r2SCAN run on low-density amorphous InGaZnO4 (4.75 g/cm³), Ga atom (bonded to 5 O; 3.14 Å from the defect) at an O vacancy holding one H (charge -1; as H on metal; the missing O was bonded to 1 In, 1 Ga and 2 Zn; nearest metals Zn at 1.7 Å, Ga at 2.0 Å, Zn at 2.3 Å, In at 2.5 Å and Zn at 3.2 Å) (remark: not checked against measurements; a learned potential made the glass; it may ionize in a larger cell; metals trap two of the electrons, and in HSE06 such forms are almost never as stable as charge +1; without the cell's charged background, about 0.2 eV higher per unit of positive charge; with the core hole its sign may differ) finished: initial-state Ga 1s binding-energy shift (relative to its element's mean in the defect-free film) = -0.15 eV, initial-state Ga 1s binding-energy shift (relative to the same atom without the defect) = -0.04 eV